Computed values

Calculations on Ba3Sr3As4P2 in P-62m with r2SCAN+rVV10 and r2SCAN (remark: signs depend on the cell's orientation) yield a piezoelectric polarisation per unit strain, e11 of -0.06 C/m².

Calculations on ThPo2Br2 in C2/m with r2SCAN+rVV10 yield a √⟨u²⟩ per Cartesian component for Th at 298 K of 0.123 Å, a √⟨u²⟩ per Cartesian component for Po at 298 K of 0.136 Å and a √⟨u²⟩ per Cartesian component for Br at 298 K of 0.151 Å.

With DFT (r2SCAN), we obtain for BaSc2Ge3O10 in P2_1/m an ε(0) of 11.9.

Calculations on electrons in half-Heusler LuNiBi with HSE06+SOC yield a (PF/τ)_max (300 K) of 21 ×10¹⁰ W/(m K² s), a (PF/τ)_max (600 K) of 49 ×10¹⁰ W/(m K² s) and a (PF/τ)_max (900 K) of 82 ×10¹⁰ W/(m K² s).

Calculations on TlSb3F18 in P-3 with r2SCAN+rVV10 yield a constant-volume specific heat capacity at 298 K of 0.487 J g⁻¹ K⁻¹.

Calculations on electrons in Sr6Mg7H26 in C2/m with HSE06+SOC yield a thermoelectric power (TEP) at 300 K with doping of 1e+18 per cubic centimetre of -564 μV/K, a thermoelectric power (TEP) at 300 K with doping of 1e+19 per cubic centimetre of -367 μV/K, a thermoelectric power (TEP) at 300 K with doping of 1e+20 per cubic centimetre of -176 μV/K and a thermoelectric power (TEP) at 300 K with doping of 1e+21 per cubic centimetre of -22 μV/K.

Calculations on holes in Ga2SiSe in I-42d with r2SCAN+SOC yield a maximum S²σ/τ at 300 K for abs(S) ≥ 100 μV/K of 17 ×10¹⁰ W/(m K² s).

Calculations on Ba3Si4 in P42/mnm with HSE06+SOC yield a σ/τ (undoped, 300 K) of 0.0043 ×10¹⁸ per Ω m s, a σ/τ (undoped, 600 K) of 0.28 ×10¹⁸ per Ω m s and a σ/τ (undoped, 900 K) of 1.4 ×10¹⁸ per Ω m s.

With DFT (r2SCAN), we obtain for In4SiS4 in Cc (remark: signs depend on the cell's orientation) a SHG coefficient d33 of 35.6 pm/V, a SHG coefficient d11 of 26.7 pm/V, a SHG coefficient d32 of -8.90 pm/V, a SHG coefficient d31 of -8.47 pm/V, a SHG coefficient d13 of 8.00 pm/V and a SHG coefficient d12 of -2.98 pm/V.

Calculations on FeCo6Al5 in Cmmm with DFT (r2SCAN) yield a maximum phonon wavenumber of 418 cm^-1, a mean phonon frequency of 269 cm^-1, a Debye temperature from the mean phonon frequency of 515 K, a maximum phonon gap width Δω_max of 16 cm^-1, a zero-point energy of 49.9 meV/atom and a constant-volume specific heat capacity at 298 K of 0.475 J g⁻¹ K⁻¹.

Calculations on holes in SnTa2O6 in C2/m with r2SCAN+SOC yield a thermoelectric power (TEP) at 900 K with doping of 1e+18 per cubic centimetre of 781 μV/K, a thermoelectric power (TEP) at 900 K with doping of 1e+19 per cubic centimetre of 583 μV/K, a thermoelectric power (TEP) at 900 K with doping of 1e+20 per cubic centimetre of 385 μV/K and a thermoelectric power (TEP) at 900 K with doping of 1e+21 per cubic centimetre of 189 μV/K.

Calculations on holes in C4H6FKN2O6S in P-1 with HSE06+SOC (remark: The holes are so heavy that they may hop rather than move in bands, which the calculation assumes) yield a thermoelectric power (TEP) at 900 K with doping of 1e+18 per cubic centimetre of 771 μV/K, a thermoelectric power (TEP) at 900 K with doping of 1e+19 per cubic centimetre of 572 μV/K, a thermoelectric power (TEP) at 900 K with doping of 1e+20 per cubic centimetre of 373 μV/K and a thermoelectric power (TEP) at 900 K with doping of 1e+21 per cubic centimetre of 168 μV/K.